O at the Se position (OSe) in 2H-WSe₂ (2H polytype, at the measured lattice, charge 0, C3v symmetry, local vibrational mode: the 2nd highest of 3, 2-fold degenerate) was studied in DFT-r2SCAN, where its harmonic vibrational frequency equals 486 cm^-1 and its harmonic LVM frequency with the defect's ¹⁶O replaced by ¹⁸O equals 459 cm^-1.

Within r²SCAN+rVV10, a loss peak (mostly the Si-H stretch of SiH bonded to two C and Si) in the infrared difference spectrum (after less before, reacting groups only, field normal to the surface, 20 cm-1 line width) of the step CH3(g) + H* → CH4(g) (at a surface Si atom) on H-covered 3C-SiC(001)-2×1 (1.5 nm² cell) (remark: the product may have lower forms) is found to have a harmonic frequency of 2209 cm^-1.

Within DFT-PBEsol, the band of the bend of SiH bonded to three Si (2 modes per cell) at the reacting site after the step NH3(g) → NH2* + H* (at two bonded surface atoms (bare Si and bare Si)) on otherwise H-terminated Si(110) (1.3 nm² cell) (remark: the product may have lower forms) is found to have an intensity-weighted mean harmonic frequency of 590 cm^-1.

A native O interstitial (Oᵢ) in alpha-Al₂O₃ (R-3c, #167) (charge -2, C2 symmetry, local vibrational mode: the highest of 2) was studied in DFT-r2SCAN (remark: its lab check passed, but had no case like this), where its harmonic vibrational frequency equals 982 cm^-1, its harmonic vibrational frequency (80-site supercell, single k-point) equals 980 cm^-1 and its harmonic LVM frequency with the defect's ¹⁶O replaced by ¹⁸O equals 972 cm^-1.

gaseous Mg(SH)⁺ (singlet, cation of: (sulfanyl)magnesium) was studied in ωB97X-D3(BJ), where its harmonic vibrational wavenumber (mode 1 of 3, in increasing order) equals 505 cm^-1, its harmonic vibrational wavenumber (mode 2 of 3, in increasing order) equals 613 cm^-1 and its harmonic vibrational wavenumber (mode 3 of 3, in increasing order) equals 2718 cm^-1.

The band of the antisymmetric deformation of CH3 bonded to N (mixed with the umbrella of CH3 bonded to N; the lower in wavenumber of 2 such; 2 modes per cell) at the reacting site after the step SiMe3(NMe2) → SiMe3* + NMe2* on bare AlN(10-10) (0.9 nm² cell) was studied in DFT-PBEsol (remark: the product may have lower forms), where its intensity-weighted mean harmonic frequency equals 1355 cm^-1.

Within r²SCAN+rVV10, the band of the antisymmetric C-H stretch of CH3 bonded to three Ru (one mode per cell) at the reacting site before the step Me* + H* → CH4 (earlier: CH4 dissociates at a bond to H) on bare ruthenium (0001) substrate (1.0 nm² cell) (remark: such values missed their lab check in r2SCAN+rVV10) is found to have a harmonic frequency of 2793 cm^-1, a fundamental frequency in the Morse oscillator model of 2644 cm^-1 and a harmonic vibrational frequency upon H-to-D isotopic substitution of 2061 cm^-1.

Within DFT-r2SCAN, a defect pair of F at the S position and H in an interstitial position (F_S–Hᵢ) in 2H-MoS₂ (P6₃/mmc, #194) (2H polytype, at the measured lattice, charge 0, Cs symmetry, local vibrational mode: the 2nd highest of 3) is found to have a harmonic vibrational frequency of 820 cm^-1 and a harmonic frequency with the defect's H replaced by D of 601 cm^-1.

Within DFT-PBEsol, the band of the N-H stretch of weakly hydrogen-bonded NH bonded to two Si (one mode per cell) at the reacting site after the step N-MoF5* + N2H4 → N-MoF4(NHNH2)* + HF (earlier: MoF6 binds at N-H and loses F as HF; one surface proton had also moved) on (0001) surface of β-Si₃N₄ bearing 6.0 NH₂ and 6.0 NH per square nanometer (1.5 nm² cell) (remark: such values missed their lab check in r2SCAN+rVV10; the product may have lower forms) is found to have a harmonic frequency of 3354 cm^-1.

Within ωB97X-D3(BJ), gaseous AuCl2⁻ (singlet, anion of: gold dichloride) is found to have a harmonic vibrational wavenumber (mode 1 of 4, in increasing order) of 102 cm^-1, a harmonic vibrational wavenumber (mode 2 of 4, in increasing order) of 103 cm^-1, a harmonic vibrational wavenumber (mode 3 of 4, in increasing order) of 318 cm^-1 and a harmonic vibrational wavenumber (mode 4 of 4, in increasing order) of 342 cm^-1.

Si on Hf's site next to Y on Hf's site in monoclinic HfO2 (P21/c) (charge -1, C1 symmetry, local vibrational mode: the 3rd highest of 3, mainly a stretch of O-Si) was studied in DFT-r2SCAN (remark: its lab check passed, but had no case like this; the structure may be metastable in r2SCAN; may lie within the host's longitudinal optical band), where its harmonic vibrational frequency equals 855 cm^-1 and its ω_harm (defect ²⁸Si → ³⁰Si) equals 850 cm^-1.

A defect pair of Al at the Si position and N at the O position (AlSi–NO) in α-quartz SiO₂ (charge 0, C1 symmetry, local vibrational mode: the only one, mainly a stretch of Si-N, in a phonon gap) was studied in HSE06 at r²SCAN's lattice (remark: its lab check passed, but had no case like this; may lie within the host's longitudinal optical band), where its harmonic vibrational frequency equals 877 cm^-1.

Within ωB97X-D3(BJ), gaseous SiFBrI⁺ (singlet, cation of: bromofluoroiodosilyl radical) is found to have a harmonic vibrational wavenumber (mode 1 of 6, in increasing order) of 111 cm^-1, a harmonic vibrational wavenumber (mode 2 of 6, in increasing order) of 216 cm^-1, a harmonic vibrational wavenumber (mode 3 of 6, in increasing order) of 235 cm^-1, a harmonic vibrational wavenumber (mode 4 of 6, in increasing order) of 337 cm^-1, a harmonic vibrational wavenumber (mode 5 of 6, in increasing order) of 628 cm^-1 and a harmonic vibrational wavenumber (mode 6 of 6, in increasing order) of 1028 cm^-1.

Within HSE06 at r²SCAN's lattice, Si on Hf's site in HfSiO4 (I41/amd) (charge 0, Cs symmetry, local vibrational mode: the 3rd highest of 4, mostly of atoms other than the defect's Si, in a phonon gap) (remark: its lab check passed, but had no case like this; the structure may be metastable in r2SCAN) is found to have a harmonic vibrational frequency of 785 cm^-1.

Within RPBE at r²SCAN's lattice, a native Si interstitial (Siᵢ) in zinc blende Si₀.₅Ge₀.₅ (F-43m, #216) (an ordered alloy, charge 0, C1 symmetry, local vibrational mode: the highest of 4) is found to have a harmonic vibrational frequency (64-site supercell, single k-point) of 484 cm^-1.

gaseous SiClI (name: chloroiodosilylene) was studied in ωB97X-D3(BJ), where its harmonic vibrational wavenumber (mode 1 of 3, in increasing order) equals 148 cm^-1, its harmonic vibrational wavenumber (mode 2 of 3, in increasing order) equals 378 cm^-1 and its harmonic vibrational wavenumber (mode 3 of 3, in increasing order) equals 530 cm^-1.

gaseous BOBr (name: bromooxoboron) was studied in ωB97X-D3(BJ), where its harmonic vibrational wavenumber (mode 1 of 4, in increasing order) equals 392 cm^-1, its harmonic vibrational wavenumber (mode 2 of 4, in increasing order) equals 394 cm^-1, its harmonic vibrational wavenumber (mode 3 of 4, in increasing order) equals 556 cm^-1 and its harmonic vibrational wavenumber (mode 4 of 4, in increasing order) equals 2028 cm^-1.

A defect pair of Si at the Zr position and a native O interstitial (Si_Zr–Oᵢ) in monoclinic ZrO₂ (charge 0, at a 3-fold site of O, C1 symmetry, local vibrational mode: the highest of 2, mainly a stretch of O-O) was studied in HSE06 at r²SCAN's lattice (remark: its lab check passed, but had no case like this; the structure may be metastable in r2SCAN), where its harmonic vibrational frequency equals 1053 cm^-1.

Within PBEsol at r²SCAN's lattice, a defect pair of a missing Hf atom and H in an interstitial position (v_Hf–Hᵢ) in ordered Hf₀.₅Zr₀.₅O₂ (Pc, #7) (polar orthorhombic phase, Hf and Zr in alternate (001) planes, charge -3, C1 symmetry, local vibrational mode: the 2nd highest of 2, a bend or wag of H across its bond to O) is found to have a harmonic vibrational frequency of 811 cm^-1.